Calculated properties

Crystal, Symmetry, System, Method, Remark, Result
ZrTi3O8, C222, +2.4% biaxial strain in the (100) plane, rigid-ion Morse (force field), -, "energy relative to the unstrained cell 11.66 meV/atom; mean in-plane stress, positive in tension 6.266 GPa"
WCoPb2S6, Fm-3m, at a pressure of 8 GPa, AM05, doubtful, density of states within about 0.2 eV of the Fermi level 0.561 states/eV per atom; spin polarisation near the Fermi level 19.65 %
NaLaTi2O6 (sodium lanthanum titanate), Amm2, "(010) biaxial strain, ε = +1.2%", PBEsol, -, calculated band gap 1.91 eV
AsCl3 (arsenous chloride), P2_12_12_1, -, MACE-MPA-0+D3(BJ) (machine-learned potential), -, volume 30.2 Å³/atom